DFT results

## Ni at the Σ19 (331)[1-10] symmetric tilt grain boundary in fcc Cu, substituting for Cu 3.5 Å from the boundary plane, one solute atom per 1.11 nm²
r2SCAN results
remark: this method missed its lab check
segregation energy ΔE_seg from a bulk Cu substitutional site (negative if bound): 0.01 eV